atomic Cl adsorbed on Si-terminated CoSi2(111) precovered with 2.7 Me-amd per nm² (1.49 nm² cell, Me-amd: N,N'-dimethylacetamidinate) was studied in rev-vdW-DF2 (remark: the layer rearranges into a lower form than its reference; the layer has a lower arrangement that the search missed), where its shortest Cl-Si distance (adsorbate Cl, surface Si) equals 2.22 angstrom.

Within r2SCAN+rVV10, TaCl5 adsorbed on bare β-Si3N4(0001) (coverage 0.67 per nm², intact) (remark: partly dissociated, with a bond stretched by over 18%; the surface is metastable, as it has a lower form) is found to have a shortest adsorbate–surface Cl–Si distance of 2.08 angstrom, a shortest adsorbate–surface Ta–N distance of 1.96 angstrom and a largest-magnitude change in Ta-Cl bond length on adsorption (signed) of 0.586 angstrom.